hydroxylated α-cristobalite SiO2(101) (single silanols, 4.9 OH/nm²), reaction Y-O-H* + AlMe3 → Y-O-AlMe2* + CH4 (next cycle's ligand exchange; following O-H* + YCp3 → O-Y(C5H5)2* + CpH and then O-Y(C5H5)2* + H2O → O-Y(C5H5)(OH)* + CpH and then O-Y(C5H5)(OH)* + H2O → O-Y(OH)2* + CpH; the grafted Y is bonded to three O and one OH of the surface), 1.63 nm² cell
functional: RPBE//r2SCAN+rVV10
remark: r2SCAN+rVV10 missed its lab check on barriers; a surface group had already gained or lost an atom, unlike in the equation; the starting fragment isn't quite the equation's
ΔE‡ relative to the adsorbed reactants: 0.97 eV
TS energy relative to isolated reactants: -0.06 eV
activation barrier for the reverse reaction, starting from the adsorbed products: 1.82 eV